First-principles data

| Formula | Space group | Functional | V/N [Å3/atom] |
|---|---|---|---|
| tetragonal BiNb | I41md | DFT-PBEsol | 22.8 |